First-principles data

* Ta(NH)Cl* → TaCl* + NH* on the N-terminated ε-TaN(10-11) surface: rev-vdW-DF2 (remark: the saddle has no imaginary mode on a rigid slab) d_TS(Ta-N), breaking bond 3.21 Å, q_Bader(ads) at the TS -0.34 e, ZPE correction to E_a,fwd -0.02 eV